Computed values

In-Ga-Zn oxide (amorphous, 2:1:3 metal atomic ratio), In atom (bonded to 5 O at 2.05 to 2.20 Å), pristine, quenched model 6 by HSE06 on r2SCAN geometries (remark: such values missed their lab check, which had only other elements; a learned potential made the glass) => ¹¹⁵In C_Q 216 MHz
bilayer of a-Al<sub>2</sub>O<sub>3</sub> on top of a-InGaZn<sub>4</sub>O<sub>7</sub>, O vacancy with added H (charge +3; 3.7 Å into the amorphous Al2O3 from the interface; nearest its centre are H at 0.0 Å, O at 1.0 Å and O at 1.7 Å) in a stack by PBEsol on HSE06 geometries (remark: atoms' shifts narrowly missed their lab check; one small model of the interface; includes a wider rearrangement of the stack; atoms move off their sites; the passivant doesn't stay bonded at the defect; a lower structure may be missing) => initial-state shift in the 2p binding energy of one aluminum atom caused by the defect centered 2.5 Å away 0.66 eV, initial-state shift in the 1s binding energy of one oxygen atom caused by the defect centered 2.5 Å away 0.54 eV, initial-state shift in the 1s binding energy of one oxygen atom caused by the defect centered 2.8 Å away 0.60 eV, initial-state shift in the 2p binding energy of one aluminum atom caused by the defect centered 3.0 Å away 0.70 eV, initial-state shift in the 1s binding energy of one oxygen atom caused by the defect centered 3.2 Å away 0.36 eV, defect-induced O 1s BE shift without final-state effects (one atom 3.3 Å from the defect center, 3rd highest signed value of the 3 site types there) 0.58 eV
Zr(NEtMe)4 adsorbed on bare InP(110), coverage 0.51 per nm², intact by r2SCAN+rVV10 => length of the shortest adsorbate-to-surface Zr-P bond 2.85 angstrom, length of the shortest adsorbate-to-surface N-In bond 2.31 angstrom, largest change in Zr-N bond length on adsorption 0.173 angstrom, largest change in C-N bond length on adsorption 0.033 angstrom, largest change in C-H bond length on adsorption -0.013 angstrom
otherwise bare GaN(10-10) with its in-plane lattice constants changed by +1.5%, reaction CH3* + H* → CH4(g) (recombinative desorption) at two bonded surface atoms (Ga-CH3 and N-H), 1.35 nm² surface cell by RPBE//r2SCAN+rVV10 (remark: not checked against measurements) => energy of reaction to the separated products 1.09 eV, E<sub>rxn</sub>, adsorbed final state, no desorption 1.19 eV, desorption energy of the gaseous product -0.11 eV
bare θ-TaN(0001), ending in Ta, O atom (in C6MoO6; bonded to C, and to 2 Ta of the surface; one of 2 alike) of reacted Mo(CO)6 (split into C5MoO5 (on Ta) and CO (on Ta)), surface coverage 1.12 nm⁻² by r2SCAN ΔSCF on r2SCAN+rVV10 geometries (remark: its lab check passed, but had no case like this; the surface is metastable, as it has a lower form; other products may be lower) => O 1s core-level binding energy (CLBE, Fermi-level reference, aligned to one measured peak) 531.75 eV
In-Ga-Zn oxide (amorphous, 2:3:1 metal atomic ratio), O atom (bonded to 1 Ga and 2 Zn; 3.53 Å from the defect) at an O vacancy (charge 0; the missing O was bonded to 1 In and 2 Ga; nearest metals In at 1.3 Å, Ga at 1.8 Å, Ga at 2.4 Å, In at 3.3 Å and Zn at 3.5 Å) by HSE06 on r2SCAN geometries (remark: such values missed their lab check; a learned potential made the glass) => ¹⁷O quadrupolar coupling constant C_Q 4.89 MHz
GaP (F-43m) at a substitutional Se doping level of 7.7×10²⁰ cm⁻³ (P-site dopant fraction x = 3.12%), periodic charge-neutral doping, pristine r2SCAN lattice constants, SOC not included by r2SCAN meta-GGA (remark: the same calculation in HSE06 missed its lab check; the sampled k-points may miss some valleys) => Fermi energy measured from the top of the valence band 2.065 eV, m*<sub>e</sub>,opt 0.417 m_0, unscreened Drude plasma energy 1.60 eV
iridium interstitial in amorphous GeO<sub>2</sub>, q = +2 e, Fermi level in mid-gap, arithmetic mean over the global-minimum sites of the cells by r2SCAN+rVV10 on r2SCAN geometries (remark: not checked against measurements; a learned potential made the glass) => heat of solution relative to bulk Ir 3.66 eV, solution energy relative to a free iridium atom -3.92 eV